Calculated properties

1. film of BaAl2O4(0001) on Si(100), fit 3: r2SCAN+rVV10 shortest interfacial contact distance 1.69 Å, interface dipole potential -3.46 eV
2. Ag(100) contact to SrBi2Ta2O9(100): r2SCAN+rVV10 with HSE06 band edges (remark: this method failed a lab check: a barrier's change between two metals on one substrate) electron barrier height 0.664 eV, hole barrier height 3.07 eV
3. CaNiN (P42/mmc), (103) surface, no spin: r²SCAN specific surface energy 1.54 J/m²
4. Ba3MgNb2O9(0001) on rhombohedral MoS2(0001): r2SCAN+rVV10 with HSE06 band edges VBM of Ba3MgNb2O9 relative to MoS2 0.503 eV, CBM of Ba3MgNb2O9 relative to MoS2 3.35 eV